Simulation summary

## CaSn₂S₅ (Pmmn), sheet, 3-layer stack
r2SCAN+rVV10 results
CBM depth below vacuum: 4.97 eV

## hexagonal La₂O₂S, (112̄0) face, slab thickness = 8.0 Å
DFT (PBEsol) results
VBM depth below vacuum: 4.23 eV

## Hf₄S₃Se₃Te₂ (P3m1), neutral missing Hf atom (site 3 of 4), supercell size: 36 atoms, reference: pure elements
TM results
remark: doubtful: it includes the strain energy of another functional's geometry
E_f: 4.51 eV

## Ge₂SeTe (Pmc2₁), sheet, 3-layer stack
SCAN results
remark: doubtful: the cells may differ in a second way, such as a distortion that only some of them made, so their differences needn't come from the stated change
VBM depth below vacuum: 4.41 eV

## open-framework Si (Si24), substitutional Na impurity (site 2 of 3), 1 out of 36
BEEF-vdW results
remark: doubtful: it includes the strain energy of another functional's geometry
substitution energy E_sub: 2.88 eV

## TiCo₆Al₅ (Cmmm)
MACE-MPA-0 (machine-learned potential) results
average volume per atom: 11.9 Å3/atom

## WAl₅ (P6₃22), Rh atom occupying a W lattice site, 1 out of 8
r2SCAN meta-GGA results
D(E) averaged from about 0.4 eV below to about 0.4 eV above E_F: 0.211 states/eV per atom

## TiO₂-II, As atom occupying a Ti lattice site, 1 out of 8
r2SCAN meta-GGA results
cell length a: 4.518 Å
b: 5.483 Å
unit cell dimension c: 4.899 Å
⟨d_NN⟩ (dopant site, 6-fold coordination): 1.890 Å
atomic volume change ΔΩ/Ω_0: -1.045 %

## V₁₂Mo₂SiGe (Fm3̄)
PET-OMAD-S (machine-learned potential) results
bulk modulus B: 184 GPa

## V₃B₂ (P4/mbm), (101) face, slab thickness = 5.3 Å
HSE06 hybrid DFT results
calculated energy band gap: 0.00 eV
experiment: bulk V3B2 (P4/mbm): band gap 0 eV (metallic, no gap)

## HfZrN₂ (P6̄m2), neutral missing N atom, supercell of 48 atoms
DFT (PBEsol) results
D(E) averaged from about 0.4 eV below to about 0.4 eV above E_F: 0.280 states/eV per atom

## ZrHf₂S (Cmcm)
r2SCAN meta-GGA results
calculated energy band gap: 0.00 eV

## ErCrO4 (I41/a), (001) surface, 5.6 Å film
DFT (PBEsol) results
work function Φ: 4.78 eV

## Ta8Pt (I4/mmm)
r2SCAN meta-GGA results
D(E) averaged from about 0.2 eV below to about 0.2 eV above E_F: 0.672 states/eV per atom

## WPt₆Ni (P4/mmm), neutral missing Ni atom, supercell of 32 atoms
HISS results
remark: doubtful
net spin magnetization integrated over the cell: 6.205 μ_B

## LaHf₂Ir₂ (I4/mmm)
HSE06 hybrid DFT results
D(E) averaged from about 0.2 eV below to about 0.2 eV above E_F: 0.784 states/eV per atom

## Cu₂Zn₃HgB₂Se₈ (C2)
MACE-MPA-0 (machine-learned potential) results
polycrystalline transverse sound velocity: 2.082 km s⁻¹
θ_D from elastic constants: 251.0 K

## Pt₈In₁₅Fe (F4̄3m)
PBEsol+DMFT results
largest persistent d-electron local moment in the paramagnet: 2.758 μ_B
largest instantaneous d-shell magnetic moment: 2.901 μ_B

## InGa₇Te₂Se₆ (P1)
PBEsol+D3(BJ) results
calculated widest band gap in the vicinity of the Fermi level: 0.207 eV
calculated highest occupied to lowest unoccupied eigenvalue gap: 0.207 eV

## Sc₂AsSb (P6₃/mmc), Bi atom occupying a Sb lattice site, 1 out of 8
r2SCAN+D3(BJ)+SOC results
remark: doubtful
D(E) averaged from about 0.4 eV below to about 0.4 eV above E_F: 0.217 states/eV per atom

## SnGe2Si7 (P1), neutral Si vacancy (site 2 of 7), 30-atom cell
DFT (PBEsol) results
remark: doubtful
net spin magnetization integrated over the cell: 0.109 μ_B
maximum local spin moment: 0.009 μ_B

## LuSbI6 (C2), sheet, 3 layers
HSE06+D3 results
calculated minimum direct energy gap: 3.318 eV

## BSi₂P (I4̄2d), Ga atom occupying a B lattice site, 1 out of 10
HSE06 hybrid DFT results
calculated widest band gap in the vicinity of the Fermi level: 0.901 eV
calculated highest occupied to lowest unoccupied eigenvalue gap: 0.901 eV

## Y4Hf2As5P (Cm)
DFT (PBEsol) results
D(E) averaged from about 0.4 eV below to about 0.4 eV above E_F: 0.280 states/eV per atom
Y₂HfP₃–Y₂HfAs₃ mixing energy (P3̄m1 endmembers as reference): -0.919 meV/atom